Formula; Space group; Theory; V/N [Å³ per atom]
Sr₂Zn₂In₃Ga₃; C2, #5; DFT (r2SCAN); 23.4
MgZn2P2; P-3m1; DFT-PBEsol; 16.9